Computed values

- Pt(CH3)2(CO)2 adsorbed on silicon-terminated PtSi(011) (lattice axes b < a < c) with a precoverage of 5.7 I per nm², surface cell area 1.58 nm²: RPBE//rev-vdW-DF2 (remark: a rough estimate, and no saddle) energy for the molecule to squeeze through the adlayer, with the gas-phase molecule as zero 2.20 eV
- Al(CH3)2Cl on RuAl(100), Al termination, precovered with 2.5 (EtCp) per nm², surface cell area 1.61 nm²: optB88-vdW//rev-vdW-DF2 (remark: the search may have missed a lower arrangement of the layer; a rough estimate, and no saddle) energy for the molecule to squeeze through the adlayer, with the gas-phase molecule as zero 0.05 eV